DFT results

Mg3Ru2 (space group P4132), -0.5% biaxial strain in the (001) plane by PET-OMAD-S (machine-learned potential) => strain energy per atom 0.453 meV atom⁻¹, average in-plane stress (σ$_{xx}$ + σ$_{yy}$)/2 (tensile > 0) -0.905 GPa
orthorhombic Fe$_3$Co$_3$Pt$_2$ intermetallic (space group Pmmm, #47), [100] axis strained uniaxially by +2.25% by MACE-MPA-0 (machine-learned potential) => strain energy per atom 2.290 meV atom⁻¹, uniaxial stress σ (positive in tension) 2.669 GPa
tetragonal RbCuTe (rubidium copper telluride) (space group P4/nmm, #129), +1% biaxial strain parallel to (001) by PET-OMAD-S (machine-learned potential) => strain energy per atom 0.903 meV atom⁻¹, average in-plane stress (σ$_{xx}$ + σ$_{yy}$)/2 (tensile > 0) 0.471 GPa
2H-WSe2 (space group P63/mmc), +0.8% uniaxial strain along [1-100] by PBE+D3(BJ) => strain energy per atom 0.685 meV atom⁻¹, uniaxial stress σ (positive in tension) 1.516 GPa
MoWO6 (space group P4mm), +3% uniaxial strain along [100], other dimensions held by PET-MAD-S 1.6 (machine-learned potential) => strain energy per atom 11.09 meV atom⁻¹, uniaxial stress σ (positive in tension) 8.344 GPa
orthorhombic NiWMo$_2$ intermetallic (space group Cmm2, #35), [100] axis strained uniaxially by +0.8% by PET-OMAD-S (machine-learned potential) => strain energy per atom 0.632 meV atom⁻¹, uniaxial stress σ (positive in tension) 1.787 GPa
monoclinic ordered Sn$_{0.5}$Ge$_{0.5}$ (space group C2/m, #12), (010)-plane biaxial strain: +4.5%, cell clamped out of plane by PET-OMat-S (machine-learned potential) => strain energy per atom 30.42 meV atom⁻¹, average in-plane stress (σ$_{xx}$ + σ$_{yy}$)/2 (tensile > 0) 3.337 GPa
2H-SiC (space group P6$_3$mc, #186), +2% biaxial strain parallel to (11$\bar{2}$0) by GFN1-xTB (tight binding) => strain energy per atom 12.66 meV atom⁻¹, average in-plane stress (σ$_{xx}$ + σ$_{yy}$)/2 (tensile > 0) 8.751 GPa
Cu2GaAlO4 (space group P-3m1), -1.2% biaxial strain in the (0001) plane by GGA-PBEsol => strain energy per atom 3.284 meV atom⁻¹, average in-plane stress (σ$_{xx}$ + σ$_{yy}$)/2 (tensile > 0) -3.945 GPa
trigonal SnSi$_2$CGe$_2$ (space group P3m1, #156), -1% biaxial strain parallel to (0001) by r²SCAN => strain energy per atom 2.832 meV atom⁻¹, average in-plane stress (σ$_{xx}$ + σ$_{yy}$)/2 (tensile > 0) -2.373 GPa
trigonal BaAlSiH (space group P3m1, #156), +2% biaxial strain parallel to (10$\bar{1}$0) by GGA-PBEsol => strain energy per atom 4.799 meV atom⁻¹, average in-plane stress (σ$_{xx}$ + σ$_{yy}$)/2 (tensile > 0) 1.975 GPa
Al2PAs (space group R3m), -0.5% biaxial strain in the (0001) plane by GGA-PBEsol => strain energy per atom 0.618 meV atom⁻¹, average in-plane stress (σ$_{xx}$ + σ$_{yy}$)/2 (tensile > 0) -0.874 GPa